According to r2SCAN, an O atom (bonded to 2 In, 1 Ga and 1 Zn; 3.38 Å from the defect) at interstitial H (charge -1; as a hydroxyl; nearest metals Zn at 2.4 Å, Zn at 2.5 Å, Zn at 2.6 Å, In at 3.3 Å and Ga at 3.4 Å) in amorphous InGaZnO4 with a low mass density of 5.53 g cm⁻³ (remark: not checked against measurements; a learned potential made the glass; it may ionize in a larger cell; metals trap two of the electrons, and in HSE06 such forms are almost never as stable as charge +1; includes a lasting rearrangement of the glass; without the cell's charged background, about 0.2 eV higher per unit of positive charge; with the core hole its sign may differ) has an initial-state O 1s binding-energy shift (relative to its element's mean in the defect-free film) of -0.12 eV and an initial-state O 1s binding-energy shift (relative to the same atom without the defect) of -0.58 eV.

According to r2SCAN ΔSCF on r2SCAN+rVV10 geometries, an O atom (in O2; bonded to O, and to C of the surface) of reacted O2 (turned into CH3O2 (with CH3 from the slab, on Si)) on α-cristobalite SiO2(101) with 4.9 Si-CH3 per nm² (coverage 0.61 per nm²) (remark: not checked against measurements; other products may be lower) has an initial-state part of the O 1s shift (relative to O bonded to 2 H in gaseous H2O) of 1.71 eV.